Calculated properties

Task: estimate the r2SCAN result for the (111) surface of ScCu6Si2 in P4/mmm.
Answer: E_surf 1.55 J m-2

Q: What does AMSET without the carriers' screening of phonons (r²SCAN's bands fitted to HSE06's, with spin-orbit coupling) give for Mg5O6Zn in C2/m?
A: The electron mobility at 900 K (AMSET) is 11 cm2/V·s, the AMSET power factor at 900 K and optimal electron doping is 2.0 μW/(cm K²), the Seebeck coefficient calculated with AMSET at 900 K and an electron concentration of 10¹⁹ cm⁻³ is -276 uV/K, the peak n-type ZT at 900 K with an assumed lattice thermal conductivity is 0.15, the electron mobility μ_e at 900 K along the second-highest-mobility axis (AMSET) is 11 cm2/V·s and the intrinsic electron–polar-phonon scattering rate at 900 K is 409.5 per ps.

Q: What does Boltzmann equation in the hybrid HSE06 give for layered perovskite LaNaO4Ti?
A: The mode-averaged relative phonon linewidth ⟨Γ/ω⟩ (HSE06 + BTE, 300 K) is 11.07 %.

Q: What does phonons at Γ and the response to a field (r²SCAN+U+rVV10) give for ZrSnO3 in R-3?
A: The zero-frequency dielectric constant ε(0) given to AMSET is 15.7 and the effective energy of the polar optical phonons is 70 meV.

Q: What does r2SCAN give for SrLaGa3 in Cmcm?
A: The net magnetization is 0.00 μB/atom.

Q: What does r2SCAN give for RbAlF4 (rubidium tetrafluoroaluminate) in Pmmn?
A: The theoretical bandgap energy is 8.24 eV.

Task: estimate the r2SCAN result for ordered Mg0.25Cd0.25Zn0.5Se in I-42m.
Answer: dimensionless Fröhlich parameter α (electrons) 0.50, large electron polaron binding energy 15.1 meV, electron large-polaron effective mass 0.160 m₀, dimensionless Fröhlich parameter α (holes) 1.11, hole Fröhlich polaron binding energy E_pol 33.9 meV and average LO phonon energy 30 meV

Task: estimate the HSE06 result for Nd2Sn4Sr3 in P21/c (remark: 4f levels left out).
Answer: theoretical direct gap E_g^dir 0.54 eV